Calculated properties

Crystal; Symmetry; Functional; Average nearest-neighbor distance at the 12-coordinate Ti site [Å]
Pt2NiAgTi8; P2/m; DFT (PBEsol); 2.794